formula & symmetry & case & theory & result \\
\hline
tetragonal BaPbTi₂O₆ & I4mm & N-on-O substitution & r2SCAN, against HSE06's band edges & donor level below the CBM 2.08 eV; acceptor transition level relative to the valence band maximum 1.17 eV; deepest defect level measured from the nearest band edge 1.17 eV \\
hexagonal NaScSnN₂ & P6₃mc & - & r2SCAN+rVV10 & shear modulus of elasticity 35 GPa; modulus of elasticity 91 GPa \\
triclinic Nd₃Cu₂Sc(SO₄)₄(TeO₃)₄ & P1 & - & r2SCAN+U & crystal density 4.86 g/cm^3; energy above the convex hull of competing phases 10 meV per atom \\
ReB2-type WB2 & P63/mmc & (21-30) surface & DFT (r2SCAN) & work function 4.42 eV \\
rhombohedral Sc₃Zr₇Pt₇Au₃Pb₇Sn₃ & R3m & - & r2SCAN+rVV10 & cell volume per atom 22.3 Å³ per atom \\
La2Zr4Ti2N9 & C2/m & - & the RPA on the rivals' mixture (on r2SCAN's orbitals) & ΔE_RPA relative to the competing phase mixture 120 meV per atom \\
Ti8CN4 & P-4m2 & - & DFT (r2SCAN) & E_form -1.44 eV atom⁻¹ \\
triclinic Ca₇Mn₈Si₁₇O₄₈ & P1 & element: Mn & PBEsol+U+V (U and V by linear response) & maximum atomic moment m_max within PBEsol+U+V 4.22 Bohr magnetons \\
trigonal As₇I₃ & P3̄ & - & r2SCAN+rVV10 & cell volume per atom 31.9 Å³ per atom \\
monoclinic Hf₂Zr₃TaC₃N₃ & P2/m & H at an interstitial site & DFT (r2SCAN) & change in total magnetic moment of the cell on adding one H atom 0.00 Bohr magnetons \\
triclinic LiMg₁₅Al₂Te₁₈ & P1̄ & Na-on-Mg substitution & the study of a defect (r2SCAN, against HSE06's band edges) & dopant defect formation energy with EF at the centre of the gap 0.61 eV \\
tetragonal Y₇InN₇ & P4/nmm & - & DFT (r2SCAN) & E_form -1.79 eV atom⁻¹ \\
cubic Nb₄Mo₃Ge & Im3̄m & - & DFT (r2SCAN) & cell volume per atom 16.7 Å³ per atom \\
monoclinic GeTa₁₆Mo₈Se₄₇ & Cm & - & DFT (r2SCAN) & cell volume per atom 22.8 Å³ per atom \\
monoclinic NbSb₂ & C2/m & - & DFT (r2SCAN) & incompressibility 103 GPa \\
high-temperature GeS₂ (001) surface & - & - & r2SCAN+rVV10 & surface energy γ 0.10 J/m² \\